Within DFT-r2SCAN, an In atom (bonded to 6 O; 3.46 Å from the defect) at an O vacancy (charge 0; the missing O was bonded to 1 In and 2 Ga; nearest metals Ga at 1.6 Å, In at 1.7 Å, Ga at 2.4 Å, Zn at 2.6 Å and In at 3.4 Å) in In-Ga-Zn oxide (amorphous, 3:1:1 metal atomic ratio) (remark: such values missed their lab check, which had only other elements; a learned potential made the glass) is found to have a quadrupole coupling constant C_Q of ¹¹⁵In of -214 MHz and an electric field gradient asymmetry parameter of 0.35. An In atom (bonded to 5 O; to 6 O without the defect; 3.69 Å from the defect) at interstitial H (charge -1; as a hydroxyl; nearest metals Zn at 2.3 Å, In at 2.4 Å, In at 2.7 Å, In at 2.8 Å and In at 3.0 Å) in In-Ga-Zn oxide (amorphous, 3:1:2 metal atomic ratio) was studied in LAK on r2SCAN geometries (remark: such values missed their lab check, which had only other elements; a learned potential made the glass; metals trap two of the electrons, and in HSE06 such forms are almost never as stable as charge +1; includes a lasting rearrangement of the glass), where its quadrupole coupling constant C_Q of ¹¹⁵In equals 147 MHz. An In atom (bonded to 5 O; 2.81 Å from the defect) at interstitial H (charge -1; as a hydroxyl; nearest metals Ga at 2.4 Å, In at 2.8 Å, In at 2.8 Å, Ga at 2.9 Å and Zn at 2.9 Å) in amorphous InGaZnO4 with a low mass density of 5.53 g cm⁻³ was studied in LAK on r2SCAN geometries (remark: such values missed their lab check, which had only other elements; a learned potential made the glass; it may ionize in a larger cell; metals trap two of the electrons, and in HSE06 such forms are almost never as stable as charge +1; includes a lasting rearrangement of the glass), where its quadrupole coupling constant C_Q of ¹¹⁵In equals -130 MHz. An In atom (bonded to 5 O; 3.61 Å from the defect) at an O vacancy holding two H (charge 0; as two H on metals; the missing O was bonded to 2 In and 2 Zn; nearest metals Zn at 1.9 Å, In at 2.1 Å, In at 2.2 Å, Zn at 3.0 Å and Zn at 3.3 Å) in amorphous InZnO_x (In/Zn = 1/2) was studied in DFT-r2SCAN (remark: such values missed their lab check, which had only other elements; a learned potential made the glass; the sign means little, as η is near 1), where its quadrupole coupling constant C_Q of ¹¹⁵In equals -130 MHz and its electric field gradient asymmetry parameter equals 0.98. Within LAK on r2SCAN geometries, an In atom (bonded to 6 O; 3.67 Å from the defect) at an O vacancy (charge 0; the missing O was bonded to 2 In and 2 Zn; nearest metals Zn at 1.5 Å, In at 1.9 Å, In at 2.4 Å, Zn at 2.6 Å and Zn at 3.0 Å) in amorphous InZnO_x (In/Zn = 1/3) (remark: such values missed their lab check, which had only other elements; a learned potential made the glass; it may ionize in a larger cell; includes a lasting rearrangement of the glass) is found to have a quadrupole coupling constant C_Q of ¹¹⁵In of 110 MHz. An In atom (bonded to 6 O; 2.72 Å from the defect) at an O vacancy (charge +2; the missing O was bonded to 4 In; nearest metals In at 2.1 Å, In at 2.3 Å, In at 2.6 Å, In at 2.7 Å and Zn at 3.0 Å) in amorphous InZnO_x (In/Zn = 1/1) was studied in LAK on r2SCAN geometries (remark: such values missed their lab check, which had only other elements; a learned potential made the glass; includes a lasting rearrangement of the glass), where its quadrupole coupling constant C_Q of ¹¹⁵In equals 197 MHz. An In atom (bonded to 5 O; 3.45 Å from the defect) (the lower in coupling of 2 such) at an O vacancy holding one H (charge -1; as H on metal; the missing O was bonded to 2 In and 1 Ga; nearest metals In at 2.0 Å, In at 2.0 Å, In at 3.4 Å, In at 3.4 Å and In at 3.5 Å) in amorphous InGaO_x (In/Ga = 3/1) was studied in LAK on r2SCAN geometries (remark: such values missed their lab check, which had only other elements; a learned potential made the glass; metals trap two of the electrons, and in HSE06 such forms are almost never as stable as charge +1; the sign means little, as η is near 1), where its quadrupole coupling constant C_Q of ¹¹⁵In equals 189 MHz. Within LAK on r2SCAN geometries, an In atom (bonded to 5 O at 2.09 to 2.26 Å) in In-Ga-Zn oxide (amorphous, 10:1:1 metal atomic ratio) (defect-free, quenched sample 2) (remark: such values missed their lab check, which had only other elements; a learned potential made the glass) is found to have a quadrupole coupling constant C_Q of ¹¹⁵In of 329 MHz. Within DFT-r2SCAN, an In atom (bonded to 5 O; 3.65 Å from the defect) at an O vacancy (charge 0; the missing O was bonded to 1 In, 1 Ga and 2 Zn; nearest metals Ga at 1.7 Å, In at 1.8 Å, Zn at 1.9 Å, Zn at 2.8 Å and Zn at 2.9 Å) in In-Ga-Zn oxide (amorphous, 5:1:6 metal atomic ratio) (remark: such values missed their lab check, which had only other elements; a learned potential made the glass) is found to have a quadrupole coupling constant C_Q of ¹¹⁵In of 222 MHz and an electric field gradient asymmetry parameter of 0.47. Within DFT-r2SCAN, an In atom (bonded to 5 O; 2.33 Å from the defect) at an O vacancy (charge 0; the missing O was bonded to 3 In; nearest metals In at 1.8 Å, In at 1.9 Å, In at 2.3 Å, Zn at 3.1 Å and Zn at 3.2 Å) in amorphous In-Zn oxide (In:Zn = 1:5) (remark: such values missed their lab check, which had only other elements; a learned potential made the glass; the sign means little, as η is near 1) is found to have a quadrupole coupling constant C_Q of ¹¹⁵In of 288 MHz and an electric field gradient asymmetry parameter of 0.98. An In atom (bonded to 4 O; 3.57 Å from the defect) at an O vacancy holding one H (charge +1; as H on metal; the missing O was bonded to 3 In; nearest metals In at 2.0 Å, In at 2.1 Å, In at 2.8 Å, In at 3.3 Å and In at 3.7 Å) in amorphous InZnO_x (In/Zn = 2/1) was studied in LAK on r2SCAN geometries (remark: such values missed their lab check, which had only other elements; a learned potential made the glass), where its quadrupole coupling constant C_Q of ¹¹⁵In equals -274 MHz. An In atom (bonded to 6 O; 3.82 Å from the defect) at interstitial H (charge -1; as H on metal; nearest metals In at 1.9 Å, In at 2.0 Å, Ga at 2.8 Å, Ga at 3.0 Å and In at 3.5 Å) in amorphous In-Ga-Zn oxide (In:Ga:Zn = 3:2:1) was studied in LAK on r2SCAN geometries (remark: such values missed their lab check, which had only other elements; a learned potential made the glass; the structure isn't a minimum in HSE06; usually not the lowest form at this charge), where its quadrupole coupling constant C_Q of ¹¹⁵In equals -167 MHz. Within LAK on r2SCAN geometries, an In atom (bonded to 6 O; 2.78 Å from the defect) at interstitial H (charge -1; as a hydroxyl; nearest metals Zn at 2.4 Å, In at 2.7 Å, In at 2.8 Å, Ga at 2.8 Å and Ga at 3.0 Å) in In-Ga-Zn oxide (amorphous, 1:3:2 metal atomic ratio) (remark: such values missed their lab check, which had only other elements; a learned potential made the glass; it may ionize in a larger cell; metals trap two of the electrons, and in HSE06 such forms are almost never as stable as charge +1) is found to have a quadrupole coupling constant C_Q of ¹¹⁵In of -129 MHz. An In atom (bonded to 5 O; 3.46 Å from the defect) at interstitial H (charge +1; as a hydroxyl; nearest metals Zn at 2.4 Å, Zn at 2.5 Å, In at 2.8 Å, Ga at 3.0 Å and In at 3.1 Å) in In-Ga-Zn oxide (amorphous, 2:1:2 metal atomic ratio) was studied in HSE06 on r2SCAN geometries (remark: such values missed their lab check, which had only other elements; a learned potential made the glass), where its quadrupole coupling constant C_Q of ¹¹⁵In equals 168 MHz. Within r2SCAN with semicore states, an In atom (bonded to 6 O at 2.15 to 2.25 Å) in amorphous In-Zn oxide (In:Zn = 5:1) (defect-free, quenched sample 1) (remark: such values missed their lab check, which had only other elements; a learned potential made the glass; the sign means little, as η is near 1) is found to have a quadrupole coupling constant C_Q of ¹¹⁵In of 98 MHz. Within LAK on r2SCAN geometries, an In atom (bonded to 4 O and 1 H; to 5 O without the defect; 1.96 Å from the defect) at an O vacancy holding two H (charge +2; as one H on metal and a hydroxyl; the missing O was bonded to 3 In and 1 Zn; nearest metals In at 2.1 Å, In at 2.1 Å, In at 2.6 Å, Zn at 2.7 Å and In at 3.6 Å) in amorphous In-Ga-Zn oxide (In:Ga:Zn = 5:1:3) (remark: such values missed their lab check, which had only other elements; a learned potential made the glass; includes a lasting rearrangement of the glass) is found to have a quadrupole coupling constant C_Q of ¹¹⁵In of -408 MHz. Within DFT-r2SCAN, an In atom (bonded to 5 O at 2.04 to 2.30 Å) in amorphous In-Ga-Zn oxide (In:Ga:Zn = 2:3:1) (defect-free, quenched sample 2) (remark: such values missed their lab check, which had only other elements; a learned potential made the glass) is found to have a quadrupole coupling constant C_Q of ¹¹⁵In of -249 MHz and an electric field gradient asymmetry parameter of 0.35. An In atom (bonded to 5 O at 2.07 to 2.31 Å) in amorphous In-Ga-Zn oxide (In:Ga:Zn = 2:1:1) (defect-free, quenched sample 2) was studied in DFT-r2SCAN (remark: such values missed their lab check, which had only other elements; a learned potential made the glass), where its quadrupole coupling constant C_Q of ¹¹⁵In equals 214 MHz and its electric field gradient asymmetry parameter equals 0.45. Within DFT-r2SCAN, an In atom (bonded to 5 O; to 6 O without the defect; 2.19 Å from the defect) at an O vacancy (charge 0; the missing O was bonded to 3 In and 1 Zn; nearest metals In at 1.8 Å, Zn at 1.8 Å, In at 2.2 Å, In at 2.9 Å and Zn at 3.7 Å) in In-Ga-Zn oxide (amorphous, 1:1:2 metal atomic ratio) (remark: such values missed their lab check, which had only other elements; a learned potential made the glass) is found to have a quadrupole coupling constant C_Q of ¹¹⁵In of -244 MHz and an electric field gradient asymmetry parameter of 0.29. Within HSE06 on r2SCAN geometries, an In atom (bonded to 4 O; 3.31 Å from the defect) at an O vacancy holding one H (charge +1; as H on metal; the missing O was bonded to 4 In; nearest metals In at 2.0 Å, In at 2.3 Å, In at 2.6 Å, In at 2.6 Å and In at 3.5 Å) in In-Ga-Zn oxide (amorphous, 4:1:1 metal atomic ratio) (remark: such values missed their lab check, which had only other elements; a learned potential made the glass) is found to have a quadrupole coupling constant C_Q of ¹¹⁵In of -162 MHz. An In atom (bonded to 6 O; 3.68 Å from the defect) at interstitial H (charge -1; as H on metal; nearest metals Ga at 1.7 Å, Ga at 2.2 Å, In at 2.3 Å, In at 2.9 Å and Ga at 3.1 Å) in amorphous InGaO_x (In/Ga = 1/1) was studied in HSE06 on r2SCAN geometries (remark: such values missed their lab check, which had only other elements; a learned potential made the glass; usually not the lowest form at this charge; includes a lasting rearrangement of the glass), where its quadrupole coupling constant C_Q of ¹¹⁵In equals -240 MHz. Within HSE06 on r2SCAN geometries, an In atom (bonded to 5 O; 3.84 Å from the defect) at an O vacancy (charge 0; the missing O was bonded to 1 In and 2 Ga; nearest metals Ga at 1.4 Å, Ga at 2.0 Å, In at 2.1 Å, Ga at 3.4 Å and Ga at 3.4 Å) in amorphous InGaO_x (In/Ga = 1/2) (remark: such values missed their lab check, which had only other elements; a learned potential made the glass) is found to have a quadrupole coupling constant C_Q of ¹¹⁵In of -320 MHz.